Calculated properties

crystal	space group	theory	energy of mixing from Ti2V3Fe and Ti2Nb3Fe in the R-3m structure [meV/atom]
Ti2NbV2Fe	C2/m, #12	RPA@r2SCAN	16.96